DFT results

Crystal & Space group & Case & Method & Remark & Result \\
\hline
GaIr$_{4}$MgZn$_{2}$ & P4/mmm, No. 123 & silicon-for-gallium substitution, on 1 of 4 sublattice sites & r2SCAN+SOC & - & average DOS within approximately ±0.4 eV of the Fermi level 0.493 states/eV per atom \\
S$_{7}$SeSn$_{3}$Ta & P3m1, No. 156 & - & vdW-DF3-opt2 & - & average DOS within approximately ±0.4 eV of the Fermi level 0.209 states/eV per atom \\
Au8Ga2Sb & C2/m & - & r2SCAN-L & doubtful: the k-mesh, or the interpolation on it, may be too coarse & average DOS within approximately ±0.4 eV of the Fermi level 0.321 states/eV per atom \\
B11 AuTi & P4/nmm, No. 129 & scandium-for-gold substitution, on 1 of 16 sublattice sites & DFT-r2SCAN & - & average DOS within approximately ±0.4 eV of the Fermi level 0.673 states/eV per atom \\
Mo$_{3}$Si$_{4}$Ti$_{2}$ & P2$_{1}$/c, No. 14 & germanium-for-silicon substitution (next to 4 Mo, 1 Si and 4 Ti), on 1 of 16 sublattice sites & DFT-r2SCAN & - & average DOS within approximately ±0.4 eV of the Fermi level 0.659 states/eV per atom \\
AlB2-type B$_{2}$Hf & - & chromium-for-hafnium substitution, 25% Cr substitution & rVV10 & - & average DOS within approximately ±0.4 eV of the Fermi level 0.330 states/eV per atom \\
CaCoGa$_{4}$ & P2$_{1}$/m, No. 11 & iridium-for-cobalt substitution, on 1 of 4 sublattice sites & DFT-PBEsol & - & average DOS within approximately ±0.4 eV of the Fermi level 0.490 states/eV per atom \\
ZrRhAl5 & P4/mmm & - & DFT-HSE06 & - & average DOS within approximately ±0.4 eV of the Fermi level 0.251 states/eV per atom; Voigt–Reuss–Hill shear modulus 80.61 GPa; E$_{Hill}$ 198.6 GPa; c$_{11}$ 246.6 GPa; c$_{12}$ 47.57 GPa; c$_{13}$ 66.42 GPa \\
A15 PtV$_{3}$ & - & cadmium-for-platinum substitution, on 1 of 8 sublattice sites & HSE12s & - & average DOS within approximately ±0.4 eV of the Fermi level 0.708 states/eV per atom \\
B2 CoAl & Pm-3m & - & mBEEF & - & average DOS within approximately ±0.4 eV of the Fermi level 0.449 states/eV per atom \\
HfNi$_{4}$Zr & F-43m, No. 216 & - & DFT (LDA) & - & average DOS within approximately ±0.4 eV of the Fermi level 0.936 states/eV per atom \\
Ti2MnPd3Cd2 & Fmmm & - & DFT-PBEsol & doubtful & average DOS within approximately ±0.4 eV of the Fermi level 0.907 states/eV per atom; spin polarization ratio near the Fermi energy -24.05 %; maximum spin magnetic moment on a single atom 2.562 Bohr magnetons \\
CN$_{5}$Ti$_{2}$W$_{4}$ & P3m1, No. 156 & chlorine-for-carbon substitution, on 1 of 4 sublattice sites & SG4 & doubtful: the cell may not be fully relaxed & average DOS within approximately ±0.4 eV of the Fermi level 0.365 states/eV per atom \\
Al$_{4}$Ir$_{3}$Rh & I4/mmm, No. 139 & zinc-for-aluminum substitution, on 1 of 16 sublattice sites & SG4 & - & average DOS within approximately ±0.4 eV of the Fermi level 0.239 states/eV per atom \\
AgCaLaSi$_{3}$ & Fmmm, No. 69 & zinc-for-silicon substitution (site 1 of 2), on 1 of 12 sublattice sites & HISS & - & average DOS within approximately ±0.4 eV of the Fermi level 0.276 states/eV per atom \\
ZrInSb2 & Amm2 & - & r2SCAN+D3(BJ)-ATM+SOC & - & average DOS within approximately ±0.4 eV of the Fermi level 0.331 states/eV per atom \\
RuNbO4 & P-421m & - & SCAN+rVV10 & - & average DOS within approximately ±0.4 eV of the Fermi level 0.351 states/eV per atom \\
PtRh$_{3}$Sr$_{2}$ & R-3m, No. 166 & - & DFT-PBEsol & - & average DOS within approximately ±0.4 eV of the Fermi level 0.930 states/eV per atom \\
B$_{3}$RhW$_{3}$ & Cmcm, No. 63 & - & DFT-r2SCAN & - & average DOS within approximately ±0.4 eV of the Fermi level 0.387 states/eV per atom \\
Al$_{2}$NiRh & P4/mmm, No. 123 & - & DFT-HSE06 & - & average DOS within approximately ±0.4 eV of the Fermi level 0.275 states/eV per atom; Voigt–Reuss–Hill shear modulus 89.41 GPa; E$_{Hill}$ 231.9 GPa; c$_{11}$ 301.9 GPa; c$_{12}$ 114.6 GPa; c$_{13}$ 164.1 GPa \\
Au$_{2}$CoNiSn$_{8}$ & I4/mmm, No. 139 & - & r2SCAN+rVV10 & - & average DOS within approximately ±0.4 eV of the Fermi level 0.426 states/eV per atom \\
PTeY$_{2}$ & R3m, No. 160 & - & DFT-PBEsol & - & average DOS within approximately ±0.4 eV of the Fermi level 0.423 states/eV per atom; Voigt–Reuss–Hill shear modulus 50.14 GPa; E$_{Hill}$ 124.1 GPa; c$_{11}$ 132.1 GPa; c$_{12}$ 45.70 GPa; c$_{13}$ 51.07 GPa \\
Zr3Ti5PN7 & C222 & middle pair & OFR2 & - & average DOS within approximately ±0.4 eV of the Fermi level 0.474 states/eV per atom \\
Ir$_{2}$SnU$_{2}$ & P4/mbm, No. 127 & neutral tin vacancy, 30-atom supercell & DFT-HSE06 & - & average DOS within approximately ±0.4 eV of the Fermi level 0.542 states/eV per atom; spin polarization ratio near the Fermi energy 17.01 %; maximum spin magnetic moment on a single atom 1.880 Bohr magnetons \\